Computed values

| formula | symmetry | theory | result |
|---|---|---|---|
| tetragonal SrCaTl₆ | P4/mmm, #123 | r2SCAN, quasi-harmonic to first order | mean linear thermal expansion at 300 K by r2SCAN 34.0 10⁻⁶/K; mean Grüneisen parameter at 300 K by r2SCAN 2.44; thermal pressure coefficient at 300 K by r2SCAN 3.47 MPa/K |
| tetragonal PtTl₂Se | I4/mcm, #140 | r2SCAN+rVV10 | volume 25 Å³ per atom |